First-principles data

Within PBEsol on HSE06 geometries, Mn on B's site in BN (space group F-43m) (charge +1, spin 1/2, about D2d symmetry, nucleus: B with 4 N at 1.56 to 1.57 Å, 3.62 Å from the atom with the most spin, mean of 4 alike) (remark: not a gapped ground state in this method) is found to have an isotropic ¹¹B hyperfine coupling constant of 0.15 MHz, a dipolar hyperfine coupling T of ¹¹B (A∥ = a_iso + 2T) of 0.57 MHz, a CQ(¹¹B) of -0.10 MHz and a N↑ − N↓ in the atom's Voronoi cell of 0.000 electrons.
Within r2SCAN, (111) cleavage through a layer of interstitial H in C (space group Fd-3m, #227) (9.12 H per nm² or 1 per 2 primitive cells of the plane, neutral cell, cut between atomic planes 1.54 Å apart) (remark: the guests' form in the crystal is probably only metastable) is found to have a traction at a rigid opening displacement of 0.25 Å of 38.2 GPa, a traction at a rigid opening displacement of 0.4 Å of 41.3 GPa, a traction at a rigid opening displacement of 0.45 Å of 41.2 GPa, a traction at a rigid opening displacement of 0.65 Å of 38.1 GPa, a traction at a rigid opening displacement of 0.9 Å of 24.7 GPa and a traction at a rigid opening displacement of 1.4 Å of 7.50 GPa.
N (one atom) on suspended Stone-Wales-defective graphene (at its deepest site) was studied in r2SCAN+rVV10 (remark: bonds of the sheet break open; new bonds form within the sheet), where its out-of-plane distance from the sheet's midplane equals 0.18 Å, its Bader effective charge of N equals -1.28 e, its magnetic moment on N within the projector augmented-wave sphere equals 0.03 Bohr magnetons, its minimum guest-to-sheet nitrogen–carbon distance r_min equals 1.39 Å, its maximum displacement d_max of any atom in the sheet equals 2.25 Å and its M_tot (spin) equals 1 Bohr magnetons.
the reaction BH3* + F* → BH2* + HF* on Pt(111) was studied in rev-vdW-DF2 (remark: not checked against measurements), where its ΔE of reaction with adsorbates at infinite separation equals -0.64 eV.
substitutional Zn at the Zr site 4.3 Å below the Si-terminated ZrSi2(021) surface (axes c < a < b) was studied in RPBE on rescaled rev-vdW-DF2 geometries (remark: the same calculation in rev-vdW-DF2 missed its lab check on pure metals; not fully relaxed), where its formation energy of substitutional Zn on the Zr site (referenced to the elemental solids) equals 4.23 eV and its segregation energy relative to the equivalent site 4.6 Å below the surface (negative if this site is favored) equals 0.35 eV.
A free-standing 0.44 nm diameter [110] nanowire of Mo3Al (space group Pm-3n) (7 atoms per repeat, as Al2Mo5) was studied in r2SCAN (remark: magnetic here, unlike the bulk, perhaps spuriously), where its average relaxation-induced bond strain with respect to the ideal as-cut geometry equals -4.5 % and its maximum transverse internuclear separation d_max in the wire equals 3.7 Å.
Within DD-RSH-CAM, Fe(Y) in rhombohedral YOF (space group R-3m, #166) is found to have a nearest-neighbour Fe–O distance, charge state -3 of 1.98 Å and a Δr(Fe) from the lattice site, q = -3 of 0.92 Å.
A C atom (bonded to H, 2 C and Ru, and to Si of the surface) of intact adsorbed (benzene)(1,3-cyclohexadiene)ruthenium on dried amorphous SiO2 substrate with exposed, strained silicon sites and 1.4 × 10¹⁴ free OH groups per cm² (coverage 0.69 per nm²) was studied in HSE06 ΔSCF on r2SCAN+rVV10 geometries (remark: its lab check passed, but had no case like this; one small patch, and a learned potential made the glass; the surface is metastable, as it has a lower form), where its C 1s core-level binding energy (CLBE, from the surface's pre-adsorption vacuum level, aligned to one measured peak) equals 291.16 eV.
Pb on 1L 1T-PtS2 (one adsorbed atom) was studied in transition-state theory on HSE06//r2SCAN+rVV10 with r2SCAN+rVV10's prefactor (remark: the same calculation in r2SCAN+rVV10 missed its lab check on barriers; the program warned about an electronic state; may depend on the cell and k-mesh; assumes that the spin changes freely along the path; only a scale, as the barrier is under 3 kT), where its k_hop per path along the easiest direction (T = 400 °C) equals 8.7e+10 s⁻¹.
Within RPBE//rev-vdW-DF2, Ru(CH2CHCHCH2)(CO)3 on Ru(0001) with 7.5 preadsorbed NH per nm² (1.59 nm² cell) (remark: the same calculation in rev-vdW-DF2 missed its lab check on clean surfaces; a ligand is bound by another atom than usual; the layer has a lower arrangement that the search missed) is found to have a chemisorption or physisorption energy (negative if bound) of 0.16 eV.
Within ωB97M-V/C-PCM//B3LYP-D4, rupture of the silicon–carbon bond of the low-k organosilicate model compound Si(CH3)(OH)2-CH3 by the F⁻ anion in an aqueous medium (3 further explicit waters, etchant at 1 mol/L, associative path) (remark: this method missed its lab check; the change with temperature is unreliable) is found to have a decadic logarithm of the Eyring–Polanyi rate per bond in s⁻¹ at 80 °C with etchant at 1 mol dm⁻³ of -12.4.
Within r2SCAN+rVV10, monoclinic (P21/c) ZrO2 with Sr on 6.25% of the cation sites and compensating vacancies on 3.12% of the O sites (clamped to the polar phase's (111) plane at +2% biaxial strain, in its own lowest orientation, one quasi-random Zr30Sr2O62 cell) is found to have an in-plane film stress, averaged over the two in-plane directions (tensile > 0) of -1.8 GPa.